Computed values

Compound & Symmetry & Theory & Result \\
\hline
Lu2 Ni2 Sn1 & Cmmm & r2SCAN & volume 19.0 Å³ per atom \\
Ti2Ta3C3N2 & R3m & r2SCAN & magnetic moment per atom 0.00 μ_B/atom \\
calcium monouranate (CaUO4) & R-3m & r2SCAN & modulus of rigidity (G) 67 GPa; Young modulus 175 GPa \\
Mo3 Rb1 Se3 & P6_3/m & r2SCAN & calculated density 5.86 g/cm^3; energy relative to the most stable decomposition products -83 meV per atom; cohesive energy 4.46 eV atom⁻¹ \\